Simulation summary

Pd3RhTe8 (C2/m, No. 12) by r2SCAN+rVV10 => states at the Fermi level per eV per atom of its element (Pd 4d) 0.23, states at the Fermi level per eV per atom of its element (Rh 4d) 0.23, states at the Fermi level per eV per atom of its element (Te 5s) 0.024, states at the Fermi level per eV per atom of its element (Te 5p) 0.33
Ca2LaScSe4 (P2/m, No. 10) by r2SCAN+rVV10 => states at the Fermi level per eV per atom of its element (Ca 3d) 0.27, states at the Fermi level per eV per atom of its element (La 5d) 0.89, states at the Fermi level per eV per atom of its element (La 4f) 0.16, states at the Fermi level per eV per atom of its element (Sc 3d) 1.70, states at the Fermi level per eV per atom of its element (Se 4p) 0.061